Computed values

- tetragonal Hf2CrIn (space group #123), neutral interstitial oxygen (O_i), 32-atom supercell: TASK electronic DOS in a window of about ±0.4 eV centered on the Fermi energy 0.535 states/eV per atom
- tetragonal Co2PtNi (space group #139), neutral platinum vacancy (V_Pt), 36-atom supercell: GGA-PBEsol electronic DOS in a window of about ±0.4 eV centered on the Fermi energy 1.197 states/eV per atom, spin polarization ratio near the Fermi energy -64.82 %, total spin moment m_s of the cell 41.17 μB, largest atomic spin magnetic moment 1.849 μB
- tetragonal La14InAl (space group #123), neutral native indium interstitial (In_i), 32-atom supercell: GGA-PBEsol electronic DOS in a window of about ±0.4 eV centered on the Fermi energy 1.293 states/eV per atom
- rhombohedral La4Zn2In (space group #166), neutral antisite indium on the lanthanum sublattice (In_La) (10-fold site), 28-atom supercell: GGA-PBEsol electronic DOS in a window of about ±0.4 eV centered on the Fermi energy 0.989 states/eV per atom
- orthorhombic Sr2Pt4Ga3As (space group #21): MS1 electronic DOS in a window of about ±0.4 eV centered on the Fermi energy 0.378 states/eV per atom
- orthorhombic CaCu2O3 (space group #59), scandium substituting for calcium (Sc_Ca), sublattice concentration 1/8: LDA electronic DOS in a window of about ±0.4 eV centered on the Fermi energy 0.299 states/eV per atom
- NiAs-type ScTe, tungsten substituting for scandium (W_Sc), sublattice concentration 1/24: WC electronic DOS in a window of about ±0.4 eV centered on the Fermi energy 0.822 states/eV per atom
- Zr2VS4Te2, chlorine substituting for tellurium (Cl_Te) (next to 2 V and 1 Zr) in a sheet, sublattice concentration 1/6: r²SCAN electronic DOS in a window of about ±0.4 eV centered on the Fermi energy 0.267 states/eV per atom, spin polarization ratio near the Fermi energy 75.66 %, total spin moment m_s of the cell 4.667 μB, largest atomic spin magnetic moment 1.584 μB